Ti2Mo3Al5 [I-4]; DFT-r2SCAN; volumetric mass density 5.59 g/cm³; energy relative to competing phases 135 meV/atom; atomisation energy per atom 4.67 eV/atom; N(EF) 0.72 per eV per atom
Y2Nb2O7 [Fd-3m]; DFT-r2SCAN; volumetric mass density 5.76 g/cm³; energy relative to competing phases 79 meV/atom; atomisation energy per atom 7.03 eV/atom; N(EF) 0.03 per eV per atom
orthorhombic MgB2C2 [Pbcn, orthorhombic]; r2SCAN+rVV10; volumetric mass density 2.46 g/cm³; energy relative to competing phases 22 meV/atom; atomisation energy per atom 6.17 eV/atom
monoclinic Ir2Si3 [P21/c, monoclinic]; DFT-r2SCAN; volumetric mass density 9.75 g/cm³; energy relative to competing phases 180 meV/atom; atomisation energy per atom 6.16 eV/atom; N(EF) 0.30 per eV per atom